ordered HgS0.5Se0.5 [P-4m2, no. 115], -0.5% uniaxial strain parallel to [001] by PBEsol (remark: without LO-TO splitting) => top optical phonon 226 cm⁻¹
Cr2CaO4 [Imma, no. 74] by PBEsol (remark: without LO-TO splitting) => top optical phonon 665 cm⁻¹